DFT results

Crystal  Symmetry  Method  Formation enthalpy [eV/atom]
BaSe3  Cmcm  PBEsol+D3(BJ)  -0.97
Ga3AlN3As  Cm  N12  -0.33
CdB2PbO6  R-3  HSE06 hybrid DFT  -1.76
Nb3SnS7Se  P3m1  r²SCAN+D3(BJ)  -0.97